Simulation summary

TiSn₂S₃Se₃, nanosheet, uniaxial Δa/a_0 = -0.5%, with a the shortest lattice vector / r²SCAN / computed VBM–CBM gap 0.33 eV